Calculated properties

Crystal & Symmetry & Case & Theory & Calculated smallest direct gap [eV] \\
\hline
Zn3SSe2 & P4/nmm & - & HSE06 hybrid DFT & 2.793 \\
Mg$_6$S$_3$Te$_2$Se & P31m & - & DFT (PBE) & 1.952 \\
OsSbSe & P21/c & +2.4% biaxial strain in the (001) plane & PW91 & 1.110 \\
AlInGa2O6 & P-3m1 & - & GLLB-SC & 4.399 \\